Calculated properties

Formula, Case, Method, Remark, "O 1s binding energy shift without final-state effects, relative to the O average in the defect-free film [eV]", Initial-state oxygen 1s core-electron binding energy minus that of the same atom without the defect [eV]
amorphous InGaZnO4 of low density (5.53 g/cm³), "O atom (bonded to 1 In and 3 Zn; 3.92 Å from the defect) at an O vacancy (charge +2; the missing O was bonded to 1 Ga and 2 Zn; nearest metals Zn at 2.2 Å, Ga at 2.3 Å, Zn at 2.5 Å, Zn at 3.1 Å and Ga at 3.7 Å)", r2SCAN, "not checked against measurements; a learned potential made the glass; without the cell's charged background, about 0.2 eV higher per unit of positive charge; with the core hole its sign may differ", -0.01, -0.01